We ran r2SCAN on a phosphorus atom occupying a copper lattice site in stannite Cu₂CdSnSe₄ (space group No. 121) (1 in every 10 substituted) and found that its unit-cell parameter a is 5.864 angstrom, its unit cell dimension c is 11.59 angstrom, its mean dopant–neighbour distance over the 4 closest atoms is 2.617 angstrom and its per-atom volume change ΔV/V0 is 1.359 %.
We ran r2SCAN on ScInGaN₃ (space group No. 156) and found that its unit-cell parameter a is 3.413 angstrom and its unit cell dimension c is 16.38 angstrom.
We ran HSE06 on Mg2ZnO3 (space group Cmc21) and found that its unit-cell parameter a is 9.799 angstrom, its unit-cell edge length b is 5.655 angstrom, its unit cell dimension c is 5.144 angstrom, its volumetric mass density is 3.774 g/cm³, its ⟨dNN⟩ is 1.969 angstrom and its closest atom–atom distance is 1.964 angstrom.
We ran r2SCAN on a gallium atom occupying an iron lattice site (next to 8 Fe) in D03-ordered Fe₃Al (dopant: Ga, 8.33%) and found that its unit-cell parameter a is 5.810 angstrom, its mean dopant–neighbour distance over the 8 closest atoms is 2.512 angstrom and its per-atom volume change ΔV/V0 is 1.132 %.